First-principles data

We ran CCSD(T)//PBE0-D3(BJ) on the gas-phase reaction InMe2(dmp) → InMe2 + dmp (dmp: 3-dimethylaminopropyl) (remark: not checked against measurements) and found that its bond dissociation enthalpy at 298 K is 327.6 kJ/mol.
When the gas-phase reaction PMe2(NEtMe) → PMe2 + NEtMe is calculated with CCSD(T)//PBE0-D3(BJ) (remark: not checked against measurements), the bond dissociation enthalpy at 298 K is 291.2 kJ/mol.
We ran CCSD(T)//PBE0-D3(BJ) on the gas-phase reaction ZnCl(NHMe) → ZnCl + NHMe (remark: not checked against measurements) and found that its bond dissociation enthalpy at 298 K is 320.7 kJ/mol.
When the gas-phase reaction ZnCl(dmp) → ZnCl + dmp (dmp: 3-dimethylaminopropyl) is calculated with ωB97M(2)//PBE0-D3(BJ) (remark: not checked against measurements), the bond dissociation enthalpy at 298 K is 361.0 kJ/mol.